At the rSCAN level, a neutral La vacancy in La3AgGeS7 (space group P63) (24-atom cell) shows a total spin moment m_s of the cell of 0.998 Bohr magnetons and a max. atomic spin moment m_s of 0.212 Bohr magnetons.
According to r2SCAN+D4, Si substituting for N in Li4NH (space group I41/a) (1 in 10) has a total spin moment m_s of the cell of 1 Bohr magnetons and a max. atomic spin moment m_s of 0.232 Bohr magnetons.
At the DFT (PBE) level, a neutral S vacancy (next to 1 Sn and 2 Zr) in ZrSnS4 (space group Imma) (24-atom cell) shows a total spin moment m_s of the cell of 0.000 Bohr magnetons and a max. atomic spin moment m_s of 0.000 Bohr magnetons.
According to DFT-LDA, C on the N site (C_N) (next to 1 Ge and 2 Si) in ordered Ge0.5Si2.5N4 (space group #82) (1 of 16 replaced) has a total spin moment m_s of the cell of 1 Bohr magnetons and a max. atomic spin moment m_s of 0.685 Bohr magnetons.
According to HSE03, Bi on the Pb site (Bi_Pb) in Ca3F8Pb (space group #123) (1 of 4 replaced) (remark: doubtful) has a total spin moment m_s of the cell of 1 Bohr magnetons and a max. atomic spin moment m_s of 0.168 Bohr magnetons.
According to DFT (PBE), N substituting for O (next to 1 W) in WMoO6 (space group P4cc) (1 in 24) (remark: doubtful) has a total spin moment m_s of the cell of 1 Bohr magnetons.
At the DFT (PBE) level, a neutral Ga vacancy in GaAlN2 (space group P3m1) (36-atom cell) (remark: doubtful: the moment doesn't fit the electron count, so bands are partly filled on this k-mesh) shows a total spin moment m_s of the cell of 2.154 Bohr magnetons and a max. atomic spin moment m_s of 0.411 Bohr magnetons.
At the DFT-LDA level, N on the O site (N_O) (site 1 of 2) in O2Ti (space group #74) (12.5% N doping, +3% biaxial strain in the (100) plane) shows a total spin moment m_s of the cell of 1 Bohr magnetons and a max. atomic spin moment m_s of 0.751 Bohr magnetons.